First-principles data

crystal; symmetry; case; functional; volume [Å³ per atom]
ordered Si0.5Sn0.5; P6_3mc, #186; at 8 GPa; DFT-PBEsol; 24.3